First-principles data

Sr3MgPtO6 in R-3c / DFT (r2SCAN) / specific heat capacity at constant volume c_V (T = 298 K) 0.387 J/(g K)
Er2SiO4Se in Pbcm / DFT (r2SCAN) / specific heat capacity at constant volume c_V (T = 298 K) 0.297 J/(g K)
monoclinic Cu2 Se2 Si1 Te2 Zn1 in C2, monoclinic / DFT (r2SCAN) / specific heat capacity at constant volume c_V (T = 298 K) 0.296 J/(g K)
orthorhombic Ag1 Bi1 S4 Zr1 in Imma, orthorhombic / DFT (r2SCAN) / specific heat capacity at constant volume c_V (T = 298 K) 0.303 J/(g K)
monoclinic Cu2 O7 Sr4 in P21/c, monoclinic / DFT (r2SCAN) / specific heat capacity at constant volume c_V (T = 298 K) 0.459 J/(g K)
monoclinic Ag2 Ga2 Se1 Te3 in C2, monoclinic / r2SCAN+rVV10 / specific heat capacity at constant volume c_V (T = 298 K) 0.235 J/(g K)
monoclinic Mn1 O4 Pd1 in C2/m, monoclinic / r2SCAN+U+rVV10 / specific heat capacity at constant volume c_V (T = 298 K) 0.460 J/(g K)
triclinic Cu3 Mo2 O9 in P-1, triclinic / DFT (r2SCAN) / specific heat capacity at constant volume c_V (T = 298 K) 0.500 J/(g K)